transition-state theory on ωB97M-V//r²SCAN+rVV10 predicts that the reaction C2F3O2* + H* → CF3COOH at a full inhibitor layer of CF3COOH (bound by CF3COOH + NH2* → C2O2F3* + NH3; 3.4 per nm²) on a-Si₃N₄ with an areal density of 4.3 per nm² for NH₂ and 4.3 per nm² for NH (cell footprint 1.16 nm²) (remark: r2SCAN+rVV10 missed its lab check on layers' densities and losses; its edge-sharing tetrahedra may be unusually reactive; no saddle was found; one patch of a glass that a learned potential made; the loss may only thin the layer; the slab has a lower form; with estimated vibrations) has a log₁₀ of the net reaction rate per surface site (s⁻¹) at 150 °C, side reactions ignored of -28.2, a log₁₀ of the net reaction rate per surface site (s⁻¹) at 250 °C, side reactions ignored of -19.4, a log₁₀ of the net reaction rate per surface site (s⁻¹) at 350 °C, side reactions ignored of -13.5 and a log₁₀ of the net reaction rate per surface site (s⁻¹) at 450 °C, side reactions ignored of -9.2.

transition-state theory on rev-vdW-DF2//r²SCAN+rVV10 gives the reaction Mo(cht)(CO)3 → Mo(cht)(CO)2* + CO* (Mo(cht)(CO)3 = tricarbonyl(cycloheptatriene)molybdenum) at a full inhibitor layer of 3-hexyne (bound by hexyne → C6H9* + ½ H2; 3.4 per nm²) on bare W(110) (1.48 nm² cell, gas at 10 Pa) (remark: not checked against measurements; a product has no bond to the surface, and might desorb; an unconfirmed saddle; the product can fall back, so it assumes a further step that takes 1 s; with estimated vibrations) a log₁₀ of the net reaction rate per surface site (s⁻¹) at 150 °C, side reactions ignored of -29.9, a log₁₀ of the net reaction rate per surface site (s⁻¹) at 250 °C, side reactions ignored of -27.7 and a log₁₀ of the net reaction rate per surface site (s⁻¹) at 350 °C, side reactions ignored of -26.2.

transition-state theory on optB88-vdW//r²SCAN+rVV10 predicts that the reaction C5H15N2OSi* + H* → C5H16N2OSi at a full inhibitor layer of tris(dimethylamino)(methyl)silane (bound by SiMe(NMe2)3 + H* → SiC5H15N2* + C2H7N; 1.4 per nm²) on amorphous SiO₂ surface bearing 4.1 OH groups per nm² (cell footprint 1.45 nm²) (remark: r2SCAN+rVV10 missed its lab check on layers' densities and losses; no saddle was found; one patch of a glass that a learned potential made; the slab has a lower form; with estimated vibrations) has a log₁₀ of the net reaction rate per surface site (s⁻¹) at 150 °C, side reactions ignored of -40.8, a log₁₀ of the net reaction rate per surface site (s⁻¹) at 250 °C, side reactions ignored of -29.2, a log₁₀ of the net reaction rate per surface site (s⁻¹) at 350 °C, side reactions ignored of -21.3 and a log₁₀ of the net reaction rate per surface site (s⁻¹) at 450 °C, side reactions ignored of -15.7.

transition-state theory on rev-vdW-DF2//r²SCAN+rVV10 predicts that the reaction APTES → C9H22NO3Si* + H* (by N-H scission; APTES = (3-aminopropyl)triethoxysilane) on amorphous Al₂O₃ surface bearing 7.2 OH groups per nm² (1.11 nm² surface unit cell, gas-phase pressure of 10 Pa) (remark: this method missed its lab check on sticking probabilities; crowded by its periodic images; one patch of a glass that a learned potential made; the product can fall back, so it assumes a further step that takes 1 s; the slab has a lower form; with estimated vibrations) has a log₁₀ of the net reaction rate per surface site (s⁻¹) at 150 °C, side reactions ignored of -14.3, a log₁₀ of the net reaction rate per surface site (s⁻¹) at 250 °C, side reactions ignored of -11.8, a log₁₀ of the net reaction rate per surface site (s⁻¹) at 350 °C, side reactions ignored of -11.5 and a log₁₀ of the net reaction rate per surface site (s⁻¹) at 450 °C, side reactions ignored of -12.4.